Computed values

[revPBE] ordered Mg₀.₇₅Cd₀.₂₅, thin (101̄1)-oriented layer, ~7 Å thick: calculated energy band gap = 0.00 eV